First-principles data

CePtSi2 (space group Cmcm) | r²SCAN | crystal density 8.52 g/cm³ | energy above the convex hull of competing phases -37 meV per atom | cohesive energy 5.82 eV/atom | total DOS at the Fermi energy 0.59 per eV per atom
sodium pentazolate (space group Pmn21, no. 31) | HSE | theoretical band gap E_g 7.26 eV
VRbBr3 (space group P63/mmc, no. 194) | r2SCAN+U+rVV10 | current spin polarization P (maximized over direction) 0.0 % | maximum altermagnetic spin splitting 0.00 eV | avg. altermagnetic splitting ΔE_avg 0.000 eV | energy by which the lowest altermagnetic ordering is favored over its best non-AM competitor -0.9 meV per magnetic atom
CdInS2Cl (space group P3m1) | vdW-DF-cx | net magnetization 0.00 μ_B/atom
mercuric bromide (space group Pnma, no. 62) | r2SCAN+D4 | crystal density 6.17 g/cm³ [measured: HgBr2 (rhombic, Cmc21): density 6.109 g/cm³ (298 K)]
rubidium dichloroiodide (space group R-3m, no. 166) | r2SCAN+rVV10 | theoretical E_g (direct) 2.63 eV
MnGeF6 (space group R-3, no. 148) | r2SCAN+rVV10 | net magnetization 0.00 μ_B/atom
EuO (space group Fm-3m) | r2SCAN+U, with Eu²⁺ and U = 5 eV | lowest empty 4f level in r2SCAN+U 9.7 eV | energy position of the topmost occupied 4f state from r²SCAN+U -0.5 eV